DFT results

## trigonal Mn2CuLuO4 (P-3m1, no. 164)
r2SCAN+U results
total magnetic moment per atom: 0.00 μB/atom

## triclinic AlInSrO4 (P1, no. 1)
r2SCAN meta-GGA results
total magnetic moment per atom: 0.00 μB/atom

## cubic Co9V3Si4 (Pm-3m, no. 221)
GGA-PBEsol results
total magnetic moment per atom: 0.68 μB/atom

## hexagonal Mg3SbP (P63cm, no. 185)
r2SCAN+rVV10 results
total magnetic moment per atom: 0.00 μB/atom

## tetragonal Al4Cu2Fe3Mg (P4/mmm, no. 123)
r2SCAN+rVV10 results
total magnetic moment per atom: 0.00 μB/atom

## monoclinic ReMo2O8 (C2/m, no. 12)
r2SCAN+U results
total magnetic moment per atom: 0.00 μB/atom

## triclinic Bi3AlInCu3 (P-1, no. 2)
r2SCAN+rVV10 results
total magnetic moment per atom: 0.00 μB/atom

## triclinic CuFeO3H2F (P1, no. 1)
r2SCAN+U+rVV10 results
remark: the magnetic order is undecided
total magnetic moment per atom: 0.00 μB/atom

## tetragonal GeRu2O5 (I41/amd, no. 141)
r2SCAN meta-GGA results
remark: the magnetic order is undecided
total magnetic moment per atom: 0.25 μB/atom

## Sr3Au2O4 (P-1)
r2SCAN meta-GGA results
total magnetic moment per atom: 0.00 μB/atom

## triclinic NbIn2O5 (P1, no. 1)
r2SCAN meta-GGA results
total magnetic moment per atom: 0.00 μB/atom

## hexagonal Fe6Si2B (P-62m, no. 189)
r2SCAN meta-GGA results
total magnetic moment per atom: 1.48 μB/atom

## trigonal BeMnCaP2 (P-3m1, no. 164)
r2SCAN meta-GGA results
total magnetic moment per atom: 0.00 μB/atom

## V7W2Ge (Cmmm)
r2SCAN meta-GGA results
total magnetic moment per atom: 0.00 μB/atom

## HgCdTe2 (R-3m)
r2SCAN+rVV10 results
total magnetic moment per atom: 0.00 μB/atom

## Ir4Si3 (Pnma)
r2SCAN meta-GGA results
total magnetic moment per atom: 0.00 μB/atom

## orthorhombic Al2MgSiO6 (P212121, no. 19)
r2SCAN meta-GGA results
total magnetic moment per atom: 0.00 μB/atom

## triclinic In3Co3P4 (P1, no. 1)
r2SCAN+rVV10 results
remark: the magnetic order is undecided
total magnetic moment per atom: 0.03 μB/atom

## monoclinic VBiO4 (P21/m, no. 11)
r2SCAN meta-GGA results
total magnetic moment per atom: 0.00 μB/atom

## tetragonal WNa4Se4S (P4/nmm, no. 129)
r2SCAN meta-GGA results
total magnetic moment per atom: 0.00 μB/atom

## Li2Cu4AuAsCl (P4/nmm)
r2SCAN meta-GGA results
total magnetic moment per atom: 0.00 μB/atom

## trigonal MnWO7Se (P-3, no. 147)
r2SCAN+U+rVV10 results
total magnetic moment per atom: 0.00 μB/atom

## monoclinic Sn3Se5 (P21/m, no. 11)
r2SCAN+rVV10 results
total magnetic moment per atom: 0.00 μB/atom

## cubic AuNi2 (Fd-3m, no. 227)
r2SCAN meta-GGA results
remark: the magnetic order is undecided
total magnetic moment per atom: 0.35 μB/atom

## triclinic CoRbO2 (P-1, no. 2)
r2SCAN+U results
total magnetic moment per atom: 0.33 μB/atom

## trigonal GaIr4Mn (P-3m1, no. 164)
r2SCAN meta-GGA results
total magnetic moment per atom: 0.00 μB/atom

## 2H-WSe2
r2SCAN+rVV10 results
total magnetic moment per atom: 0.00 μB/atom

## InGaS (P-3m1)
r2SCAN+rVV10 results
total magnetic moment per atom: 0.00 μB/atom

## La2Cu(SeO3)4 (P21/c)
r2SCAN+U results
total magnetic moment per atom: 0.00 μB/atom

## orthorhombic ordered Ge0.5Si0.5Se2 (Aea2, no. 41)
r2SCAN+rVV10 results
total magnetic moment per atom: 0.00 μB/atom

## orthorhombic AuPdV (Pmmn, no. 59)
r2SCAN meta-GGA results
total magnetic moment per atom: 0.00 μB/atom

## rhombohedral SnLa2S (R-3m, no. 166)
r2SCAN+rVV10 results
total magnetic moment per atom: 0.00 μB/atom